Relaxed structures from a DFT study of a Si vacancy near the interface of pseudomorphic Si0.5Ge0.5 on Si(001)

They can include metastable forms and reference structures, such as a clean host or a free molecule. Learned potentials proposed many of the starting structures, and made any amorphous part.

A periodic cell (Ge60Si179, charge -1, net moment 1 μB), relaxed in r2SCAN:
239
Lattice="12.174 0 0 0 12.174 0 0 0 33.1968" pbc="T T T"
Si 6.681 4.284 0.649
Ge 7.929 0.625 0.661
Si 11.602 1.839 0.66
Si 3.049 3.041 0.718
Ge 10.358 5.491 0.656
Ge 1.844 6.688 0.707
Si 5.479 7.98 0.669
Ge 9.13 9.181 0.686
Ge 0.64 10.326 0.69
Si 4.281 11.587 0.71
Ge 6.082 6.123 2.039
Ge 0.032 0.037 2.099
Si 3.659 1.222 2.098
Ge 7.256 2.47 2.091
Ge 11.003 3.644 2.09
Si 2.418 4.831 2.104
Ge 9.793 7.334 2.119
Si 1.235 8.511 2.117
Si 4.903 9.776 2.083
Si 8.492 10.985 2.105
Si 1.87 0.625 3.505
Si 5.452 1.804 3.506
Ge 9.131 3.054 3.511
Si 0.631 4.269 3.516
Ge 4.237 5.487 3.491
Ge 7.905 6.74 3.517
Si 11.642 7.891 3.513
Ge 3.067 9.159 3.501
Si 6.693 10.378 3.496
Ge 10.326 11.569 3.498
Si 6.084 0.007 4.892
Ge 1.226 2.435 4.938
Ge 4.866 3.628 4.936
Si 0.025 6.074 4.886
Si 3.652 7.314 4.896
Si 7.291 8.574 4.887
Ge 10.995 9.711 4.901
Si 2.47 11.012 4.899
Ge 9.725 1.221 4.984
Ge 8.498 4.881 4.958
Si 7.851 0.62 6.325
Ge 10.394 5.481 6.346
Ge 1.848 6.665 6.31
Ge 5.479 7.91 6.285
Ge 9.124 9.094 6.32
Ge 0.648 10.423 6.331
Si 4.27 11.602 6.274
Si 11.576 1.819 6.371
Si 3.04 3.06 6.361
Si 6.688 4.224 6.351
Ge 3.657 1.218 7.744
Si 7.262 2.417 7.718
Si 10.989 3.627 7.727
Si 2.463 4.852 7.748
Ge 1.202 8.525 7.737
Ge 4.852 9.78 7.7
Ge 8.546 10.989 7.724
Si 0.006 0.04 7.784
Ge 6.082 6.055 7.752
Si 9.718 7.281 7.759
Si 5.484 1.861 9.15
Ge 9.127 3.014 9.084
Si 7.92 6.69 9.129
Si 10.378 11.546 9.144
Si 1.819 0.618 9.162
Ge 0.628 4.237 9.161
Si 4.246 5.441 9.155
Ge 11.525 7.9 9.184
Ge 3.035 9.149 9.181
Ge 6.698 10.363 9.155
Si 4.832 3.635 10.544
Ge 8.51 4.865 10.527
Si 2.4 10.993 10.541
Ge 6.103 0.056 10.582
Ge 9.732 1.177 10.558
Si 1.262 2.411 10.577
Si 0.029 6.071 10.57
Ge 3.656 7.257 10.588
Ge 7.306 8.489 10.576
Si 10.91 9.748 10.56
Ge 0.582 10.356 11.942
Si 7.93 0.609 12.019
Ge 11.6 1.798 11.977
Si 3.049 3.037 11.969
Ge 6.664 4.21 11.97
Ge 10.366 5.483 11.958
Si 1.817 6.627 11.977
Si 5.484 7.869 11.984
Si 9.119 9.175 11.97
Ge 4.212 11.592 11.961
Ge 1.209 8.473 13.349
Si 3.641 1.244 13.367
Si 7.326 2.409 13.396
Ge 10.953 3.642 13.422
Si 2.427 4.834 13.377
Ge 6.045 6.058 13.434
Ge 9.681 7.33 13.38
Ge 4.878 9.713 13.354
Si 8.55 10.969 13.373
Si 12.151 12.142 13.395
Ge 1.818 0.599 14.757
Ge 5.473 1.81 14.797
Si 9.098 3.045 14.796
Si 0.631 4.256 14.779
Si 4.199 5.422 14.824
Si 7.896 6.651 14.811
Ge 11.535 7.932 14.816
Ge 3.053 9.06 14.807
Ge 6.724 10.362 14.79
Si 10.351 11.544 14.772
Ge 9.725 1.2 16.185
Ge 1.209 2.443 16.215
Si 4.839 3.631 16.216
Si 8.506 4.845 16.184
Ge 0.003 6.052 16.209
Si 3.638 7.231 16.216
Ge 7.299 8.478 16.221
Si 10.934 9.77 16.205
Ge 2.424 10.931 16.217
Si 6.069 12.156 16.223
Si 7.886 0.577 17.585
Si 11.554 1.81 17.613
Si 3.05 3 17.629
Si 6.678 4.246 17.552
Si 10.315 5.438 17.579
Si 1.834 6.675 17.61
Si 5.431 7.876 17.596
Si 9.149 9.12 17.593
Si 0.569 10.327 17.598
Si 4.262 11.544 17.603
Si 7.282 2.417 18.925
Si 6.073 6.056 18.939
Si 9.752 7.281 18.942
Si 3.611 1.146 19.009
Si 10.947 3.64 18.963
Si 2.434 4.841 18.964
Si 1.196 8.502 18.96
Si 4.819 9.71 18.961
Si 8.508 10.932 18.955
Si 12.158 12.148 18.971
Si 5.465 1.8 20.304
Si 9.109 3.027 20.296
Si 0.606 4.26 20.332
Si 4.256 5.457 20.319
Si 7.906 6.681 20.28
Si 11.563 7.876 20.335
Si 6.662 10.325 20.287
Si 10.336 11.54 20.328
Si 1.778 0.486 20.415
Si 3.002 9.095 20.357
Si 8.53 4.866 21.65
Si 7.258 8.499 21.63
Si 9.712 1.203 21.662
Si 1.208 2.404 21.666
Si 4.872 3.63 21.659
Si 0.082 6.106 21.734
Si 3.608 7.256 21.698
Si 10.936 9.704 21.701
Si 6.043 12.14 21.66
Si 2.301 10.776 21.866
Si 7.878 0.594 23.011
Si 11.548 1.808 23.014
Si 3.046 3.026 23.011
Si 6.703 4.261 23.006
Si 10.367 5.493 22.996
Si 5.457 7.9 23
Si 9.062 9.125 22.975
Si 4.219 11.511 23.037
Si 1.833 6.845 23.186
Si 0.425 10.057 23.36
Si 2.468 4.891 24.321
Si 9.786 7.356 24.328
Si 3.642 1.198 24.365
Si 7.304 2.436 24.363
Si 10.971 3.664 24.36
Si 6.114 6.096 24.358
Si 4.844 9.698 24.392
Si 8.506 10.954 24.365
Si 12.137 12.146 24.384
Si 11.75 8.246 25.34
Si 2.923 9.026 25.567
Si 1.808 0.606 25.717
Si 5.474 1.826 25.714
Si 9.134 3.074 25.711
Si 0.64 4.317 25.686
Si 4.283 5.481 25.713
Si 7.956 6.731 25.701
Si 6.682 10.345 25.717
Si 10.303 11.629 25.744
Si 0.084 6.303 26.853
Si 3.677 7.344 27.025
Si 10.985 9.775 27.003
Si 2.444 10.894 26.988
Si 6.085 0.002 27.07
Si 9.721 1.272 27.095
Si 1.227 2.473 27.054
Si 4.895 3.663 27.068
Si 8.553 4.912 27.058
Si 7.326 8.537 27.069
Si 10.434 5.594 28.306
Si 7.901 0.632 28.437
Si 11.582 1.866 28.42
Si 3.058 3.065 28.419
Si 6.725 4.282 28.424
Si 1.846 6.744 28.37
Si 5.492 7.921 28.408
Si 9.166 9.152 28.395
Si 0.625 10.379 28.386
Si 4.24 11.558 28.391
Si 10.998 3.739 29.72
Si 0.029 0.027 29.766
Si 3.658 1.223 29.764
Si 7.31 2.458 29.797
Si 2.441 4.912 29.751
Si 6.097 6.103 29.778
Si 9.763 7.33 29.755
Si 1.232 8.557 29.755
Si 4.88 9.749 29.759
Si 8.545 10.976 29.77
Si 1.848 0.625 31.148
Si 5.47 1.845 31.145
Si 9.167 3.092 31.102
Si 0.636 4.287 31.126
Si 4.264 5.504 31.138
Si 7.927 6.715 31.125
Si 11.583 7.943 31.119
Si 3.058 9.151 31.131
Si 6.702 10.364 31.12
Si 10.376 11.596 31.123
Si 6.073 0.007 32.49
Si 9.79 1.26 32.476
Si 1.245 2.459 32.506
Si 4.846 3.669 32.513
Si 8.503 4.879 32.482
Si 0.02 6.115 32.468
Si 3.677 7.338 32.501
Si 7.296 8.54 32.486
Si 10.971 9.767 32.477
Si 2.484 10.975 32.508

A periodic cell (Ge60Si179, charge -1, net moment 1 μB), relaxed in r2SCAN:
239
Lattice="12.174 0 0 0 12.174 0 0 0 33.1968" pbc="T T T"
Si 6.652 4.228 0.639
Ge 7.896 0.576 0.668
Si 11.593 1.803 0.657
Si 3.037 3.002 0.714
Ge 10.338 5.455 0.654
Ge 1.828 6.657 0.706
Si 5.451 7.948 0.674
Ge 9.103 9.15 0.678
Ge 0.622 10.297 0.689
Si 4.253 11.555 0.716
Ge 6.061 6.082 2.027
Ge 0.024 0.01 2.101
Si 3.646 1.194 2.104
Ge 7.244 2.434 2.093
Ge 10.997 3.614 2.086
Si 2.411 4.802 2.099
Ge 9.776 7.306 2.111
Si 1.222 8.485 2.115
Si 4.885 9.748 2.087
Si 8.473 10.948 2.11
Si 1.859 0.606 3.511
Si 5.441 1.78 3.51
Ge 9.123 3.031 3.506
Si 0.624 4.248 3.512
Ge 4.224 5.464 3.491
Ge 7.888 6.712 3.505
Si 11.626 7.872 3.507
Ge 3.05 9.14 3.504
Si 6.677 10.352 3.501
Ge 10.312 11.55 3.494
Ge 1.223 2.423 4.94
Ge 4.862 3.611 4.937
Si 0.021 6.059 4.881
Si 3.646 7.297 4.896
Si 7.282 8.55 4.884
Ge 10.989 9.696 4.897
Si 2.465 10.997 4.903
Si 6.079 12.164 4.896
Ge 9.723 1.206 4.982
Ge 8.495 4.864 4.952
Si 7.849 0.614 6.324
Si 6.687 4.217 6.349
Ge 10.391 5.474 6.342
Ge 1.841 6.658 6.308
Ge 5.472 7.9 6.286
Ge 9.118 9.085 6.314
Ge 0.641 10.416 6.331
Si 4.265 11.594 6.278
Si 11.573 1.813 6.371
Si 3.037 3.054 6.363
Ge 3.661 1.216 7.746
Si 7.266 2.415 7.717
Si 10.992 3.626 7.725
Si 2.466 4.851 7.748
Ge 1.206 8.524 7.737
Ge 4.856 9.777 7.701
Ge 8.552 10.986 7.72
Si 0.01 0.039 7.784
Ge 6.088 6.052 7.752
Si 9.722 7.279 7.755
Si 5.489 1.869 9.15
Ge 9.132 3.02 9.083
Si 7.926 6.699 9.127
Si 10.383 11.552 9.143
Si 1.823 0.625 9.164
Ge 0.631 4.243 9.16
Si 4.251 5.448 9.153
Ge 11.529 7.907 9.182
Ge 3.038 9.157 9.181
Ge 6.704 10.373 9.153
Si 4.844 3.648 10.543
Ge 8.523 4.878 10.524
Si 2.412 11.006 10.544
Ge 6.117 0.069 10.583
Ge 9.744 1.189 10.557
Si 1.272 2.423 10.579
Si 0.042 6.084 10.567
Ge 3.67 7.271 10.586
Ge 7.324 8.506 10.572
Si 10.924 9.761 10.56
Ge 0.594 10.378 11.946
Si 7.944 0.631 12.021
Ge 11.61 1.818 11.98
Si 3.061 3.058 11.967
Ge 6.677 4.232 11.966
Ge 10.379 5.503 11.956
Si 1.83 6.649 11.973
Si 5.501 7.895 11.977
Si 9.135 9.197 11.971
Ge 4.225 11.614 11.962
Ge 1.231 8.498 13.35
Si 3.661 1.272 13.368
Si 7.345 2.437 13.394
Ge 10.969 3.669 13.424
Si 2.446 4.862 13.373
Ge 6.073 6.092 13.424
Ge 9.705 7.355 13.378
Ge 4.902 9.74 13.353
Si 8.575 10.998 13.376
Si 12.171 12.168 13.401
Ge 1.84 0.635 14.761
Ge 5.494 1.848 14.796
Si 9.113 3.082 14.801
Si 0.65 4.291 14.775
Si 4.226 5.469 14.806
Si 7.922 6.681 14.809
Ge 11.556 7.966 14.817
Ge 3.076 9.095 14.805
Ge 6.749 10.394 14.789
Si 10.373 11.584 14.783
Si 6.103 0.021 16.218
Ge 9.75 1.25 16.196
Ge 1.237 2.489 16.214
Si 4.875 3.692 16.196
Si 8.529 4.885 16.195
Ge 0.03 6.09 16.21
Si 3.671 7.27 16.211
Ge 7.335 8.511 16.217
Si 10.963 9.807 16.209
Ge 2.46 10.969 16.218
Si 7.911 0.621 17.593
Si 11.583 1.875 17.622
Si 3.091 3.083 17.601
Si 6.696 4.294 17.564
Si 10.344 5.484 17.584
Si 1.864 6.723 17.605
Si 5.469 7.914 17.589
Si 9.178 9.161 17.6
Si 0.601 10.377 17.595
Si 4.304 11.589 17.598
Si 7.305 2.463 18.934
Si 0.018 0.033 18.959
Si 3.678 1.243 18.951
Si 10.983 3.708 18.989
Si 2.465 4.903 18.971
Si 6.096 6.107 18.959
Si 9.78 7.322 18.952
Si 1.238 8.553 18.953
Si 4.882 9.75 18.952
Si 8.54 10.975 18.961
Si 1.849 0.638 20.316
Si 5.494 1.84 20.322
Si 9.133 3.074 20.297
Si 4.273 5.516 20.344
Si 7.938 6.722 20.299
Si 11.604 7.934 20.331
Si 3.056 9.164 20.328
Si 6.711 10.356 20.315
Si 10.373 11.586 20.323
Si 0.649 4.35 20.367
Si 9.729 1.245 21.652
Si 1.232 2.475 21.666
Si 4.888 3.674 21.675
Si 8.552 4.901 21.663
Si 3.675 7.354 21.717
Si 7.329 8.534 21.673
Si 11.001 9.758 21.691
Si 2.451 10.989 21.694
Si 6.073 12.167 21.686
Si 0.094 6.203 21.786
Si 7.913 0.611 23.016
Si 11.547 1.883 22.995
Si 3.054 3.08 23.031
Si 6.725 4.277 23.022
Si 10.382 5.525 23.029
Si 9.159 9.147 23.017
Si 5.513 7.953 23.054
Si 0.643 10.383 23.085
Si 4.274 11.505 23.088
Si 1.916 6.911 23.237
Si 12.133 0.065 24.343
Si 3.639 1.215 24.365
Si 7.306 2.436 24.372
Si 10.963 3.687 24.378
Si 2.472 4.924 24.401
Si 6.114 6.094 24.377
Si 9.789 7.343 24.389
Si 8.513 10.955 24.37
Si 4.757 9.635 24.507
Si 1.415 8.857 24.751
Si 1.795 0.585 25.699
Si 5.473 1.808 25.718
Si 9.134 3.046 25.726
Si 0.626 4.279 25.727
Si 7.948 6.705 25.733
Si 6.672 10.305 25.691
Si 10.335 11.568 25.724
Si 4.298 5.498 25.766
Si 11.617 7.972 25.761
Si 2.257 10.67 26.718
Si 3.655 7.454 26.89
Si 6.048 12.118 27.043
Si 9.712 1.208 27.082
Si 1.209 2.424 27.069
Si 4.881 3.634 27.077
Si 8.531 4.866 27.087
Si 0.022 6.108 27.092
Si 7.286 8.509 27.087
Si 10.891 9.74 27.115
Si 4.129 11.385 28.214
Si 7.867 0.578 28.422
Si 11.555 1.815 28.428
Si 3.042 3.017 28.419
Si 6.701 4.235 28.44
Si 10.362 5.473 28.437
Si 1.908 6.725 28.355
Si 5.432 7.859 28.378
Si 0.598 10.325 28.377
Si 9.083 9.117 28.461
Si 3.605 1.094 29.666
Si 1.219 8.506 29.748
Si 4.835 9.696 29.714
Si 7.286 2.398 29.792
Si 10.955 3.639 29.794
Si 2.444 4.877 29.752
Si 6.071 6.066 29.773
Si 9.724 7.288 29.799
Si 8.491 10.95 29.803
Si 0.011 12.152 29.762
Si 1.832 0.575 31.132
Si 5.419 1.755 31.086
Si 9.122 3.014 31.145
Si 0.629 4.247 31.128
Si 4.253 5.456 31.145
Si 7.886 6.674 31.145
Si 11.57 7.902 31.122
Si 3.037 9.112 31.122
Si 6.638 10.331 31.115
Si 10.352 11.551 31.123
Si 9.767 1.199 32.502
Si 1.24 2.416 32.498
Si 4.824 3.595 32.483
Si 8.476 4.834 32.491
Si 0.004 6.074 32.469
Si 3.659 7.3 32.497
Si 7.256 8.51 32.484
Si 10.954 9.728 32.477
Si 2.466 10.934 32.504
Si 6.034 12.141 32.49

A periodic cell (Ge60Si179, charge -1, net moment 1 μB), relaxed in r2SCAN:
239
Lattice="12.174 0 0 0 12.174 0 0 0 33.1968" pbc="T T T"
Si 6.652 4.239 0.643
Ge 7.898 0.58 0.668
Si 11.582 1.802 0.664
Si 3.03 3.006 0.716
Ge 10.327 5.46 0.651
Ge 1.818 6.658 0.706
Si 5.448 7.949 0.674
Ge 9.1 9.151 0.682
Ge 0.614 10.297 0.691
Si 4.251 11.556 0.716
Ge 6.059 6.089 2.033
Ge 0.017 0.01 2.105
Si 3.642 1.196 2.104
Ge 7.241 2.438 2.091
Ge 10.986 3.618 2.085
Si 2.403 4.804 2.101
Ge 9.772 7.307 2.115
Si 1.216 8.486 2.117
Si 4.881 9.749 2.088
Si 8.469 10.951 2.112
Si 1.854 0.607 3.511
Si 5.437 1.784 3.508
Ge 9.116 3.034 3.509
Si 0.615 4.251 3.512
Ge 4.219 5.467 3.491
Ge 7.884 6.718 3.511
Si 11.621 7.873 3.51
Ge 3.046 9.141 3.504
Si 6.672 10.355 3.502
Ge 10.307 11.55 3.499
Ge 1.217 2.425 4.939
Ge 4.858 3.614 4.937
Si 0.015 6.061 4.883
Si 3.641 7.299 4.897
Si 7.278 8.555 4.887
Ge 10.984 9.697 4.901
Si 2.46 10.999 4.903
Si 6.075 12.167 4.896
Ge 9.717 1.208 4.984
Ge 8.49 4.867 4.955
Si 7.844 0.616 6.326
Ge 10.385 5.477 6.344
Ge 1.837 6.66 6.31
Ge 5.468 7.903 6.288
Ge 9.113 9.088 6.318
Ge 0.637 10.418 6.332
Si 4.261 11.596 6.278
Si 11.568 1.815 6.372
Si 3.032 3.056 6.362
Si 6.681 4.22 6.351
Ge 3.656 1.219 7.746
Si 7.261 2.417 7.718
Si 10.987 3.628 7.726
Si 2.462 4.853 7.748
Ge 1.202 8.526 7.738
Ge 4.852 9.78 7.703
Ge 8.547 10.989 7.723
Si 0.005 0.041 7.785
Ge 6.083 6.055 7.754
Si 9.718 7.282 7.758
Ge 9.127 3.023 9.084
Si 7.921 6.702 9.13
Si 10.378 11.555 9.145
Si 1.819 0.626 9.164
Si 5.484 1.871 9.151
Ge 0.627 4.246 9.159
Si 4.246 5.45 9.154
Ge 11.525 7.91 9.184
Ge 3.034 9.159 9.183
Ge 6.699 10.375 9.156
Si 4.84 3.65 10.544
Ge 8.519 4.88 10.526
Si 2.408 11.008 10.545
Ge 6.112 0.072 10.585
Ge 9.739 1.192 10.559
Si 1.267 2.426 10.577
Si 0.038 6.086 10.567
Ge 3.667 7.273 10.587
Ge 7.32 8.509 10.576
Si 10.92 9.764 10.561
Ge 0.59 10.38 11.947
Si 7.939 0.634 12.023
Ge 11.607 1.82 11.98
Si 3.056 3.06 11.966
Ge 6.673 4.234 11.967
Ge 10.376 5.506 11.955
Si 1.827 6.651 11.973
Si 5.497 7.896 11.98
Si 9.132 9.202 11.975
Ge 4.221 11.615 11.965
Ge 1.228 8.5 13.35
Si 3.653 1.274 13.368
Si 7.34 2.44 13.397
Ge 10.967 3.672 13.422
Si 2.443 4.863 13.373
Ge 6.069 6.092 13.428
Ge 9.702 7.358 13.379
Ge 4.899 9.74 13.356
Si 8.573 11.003 13.381
Si 12.167 12.171 13.401
Ge 1.834 0.637 14.763
Ge 5.485 1.851 14.794
Si 9.111 3.086 14.799
Si 0.648 4.293 14.774
Si 4.221 5.469 14.809
Si 7.92 6.684 14.81
Ge 11.554 7.967 14.818
Ge 3.072 9.095 14.807
Ge 6.747 10.395 14.792
Si 10.372 11.59 14.788
Si 6.095 0.026 16.214
Ge 9.752 1.261 16.201
Ge 1.231 2.491 16.215
Si 4.867 3.691 16.202
Si 8.533 4.888 16.194
Ge 0.03 6.09 16.209
Si 3.665 7.269 16.214
Ge 7.334 8.512 16.221
Si 10.961 9.808 16.208
Ge 2.452 10.97 16.218
Si 7.905 0.626 17.582
Si 11.584 1.889 17.634
Si 3.079 3.079 17.608
Si 6.698 4.295 17.556
Si 10.349 5.484 17.587
Si 1.86 6.724 17.61
Si 5.463 7.915 17.59
Si 9.181 9.159 17.601
Si 0.595 10.377 17.598
Si 4.296 11.591 17.596
Si 7.312 2.469 18.926
Si 4.866 9.751 18.95
Si 8.534 10.982 18.944
Si 0.006 0.035 18.958
Si 3.659 1.234 18.958
Si 10.995 3.727 19.014
Si 2.455 4.902 18.978
Si 6.1 6.105 18.951
Si 9.798 7.322 18.956
Si 1.229 8.552 18.96
Si 1.829 0.614 20.33
Si 5.493 1.848 20.298
Si 9.137 3.075 20.303
Si 4.276 5.505 20.332
Si 7.95 6.713 20.281
Si 3.044 9.165 20.334
Si 6.706 10.357 20.289
Si 10.356 11.588 20.314
Si 0.657 4.386 20.416
Si 11.606 7.947 20.359
Si 6.079 0.006 21.648
Si 7.355 8.536 21.631
Si 9.733 1.242 21.654
Si 1.223 2.467 21.666
Si 4.893 3.669 21.668
Si 8.566 4.906 21.663
Si 3.675 7.338 21.699
Si 11 9.787 21.697
Si 2.358 10.941 21.73
Si 0.137 6.268 21.869
Si 7.906 0.609 23.005
Si 11.557 1.848 23.009
Si 3.055 3.063 23.016
Si 6.73 4.276 23.014
Si 10.391 5.537 23.04
Si 5.547 7.918 22.975
Si 9.154 9.142 23.002
Si 4.243 11.553 22.995
Si 0.604 10.21 23.182
Si 2.013 6.985 23.355
Si 4.817 9.686 24.325
Si 12.136 12.157 24.323
Si 3.637 1.208 24.359
Si 7.307 2.433 24.364
Si 10.965 3.675 24.368
Si 2.468 4.899 24.385
Si 6.102 6.09 24.368
Si 9.77 7.348 24.399
Si 8.491 10.947 24.357
Si 2.84 8.801 25.325
Si 11.684 8.028 25.583
Si 1.791 0.562 25.684
Si 5.475 1.795 25.708
Si 9.135 3.043 25.718
Si 0.623 4.274 25.721
Si 4.302 5.416 25.744
Si 7.928 6.697 25.72
Si 6.647 10.309 25.698
Si 10.321 11.562 25.716
Si 2.348 10.747 26.843
Si 12.162 6.158 27.001
Si 3.612 7.274 26.992
Si 10.921 9.705 27.04
Si 9.716 1.206 27.074
Si 1.209 2.409 27.055
Si 4.889 3.598 27.091
Si 8.521 4.864 27.076
Si 7.278 8.504 27.07
Si 6.054 12.128 27.053
Si 4.17 11.451 28.298
Si 7.879 0.583 28.421
Si 11.557 1.81 28.422
Si 3.031 3.01 28.419
Si 6.702 4.233 28.442
Si 10.364 5.486 28.4
Si 1.811 6.676 28.395
Si 5.429 7.89 28.383
Si 9.104 9.12 28.421
Si 0.591 10.312 28.365
Si 3.612 1.131 29.715
Si 4.833 9.709 29.742
Si 7.287 2.4 29.797
Si 10.952 3.647 29.771
Si 2.422 4.853 29.767
Si 6.05 6.069 29.763
Si 9.716 7.29 29.773
Si 1.204 8.508 29.756
Si 8.499 10.942 29.785
Si 0.01 12.143 29.753
Si 1.821 0.576 31.14
Si 5.428 1.774 31.112
Si 9.126 3.019 31.137
Si 0.608 4.237 31.136
Si 4.239 5.458 31.145
Si 7.877 6.681 31.127
Si 11.551 7.903 31.12
Si 3.026 9.112 31.13
Si 6.653 10.331 31.119
Si 10.351 11.55 31.117
Si 9.766 1.201 32.495
Si 1.227 2.412 32.507
Si 4.822 3.609 32.496
Si 8.467 4.839 32.479
Si 12.168 6.076 32.467
Si 3.652 7.3 32.501
Si 7.257 8.508 32.486
Si 10.946 9.729 32.478
Si 2.459 10.936 32.51
Si 6.036 12.142 32.493
